Calculated properties

Task: estimate the LAK result for InAl2Ga2BP6 in Cm (remark: doubtful: it includes the strain energy of another functional's geometry).
Answer: energy of mixing from InGa4BP6 and InAl4BP6 in the Cm structure -2.929 meV/atom